DFT results

LDA gives B2 MoTa (remark: doubtful: it includes the strain energy of another functional's geometry) a mixing energy relative to Mo and Ta in the Im-3m structure of -199.2 meV per atom.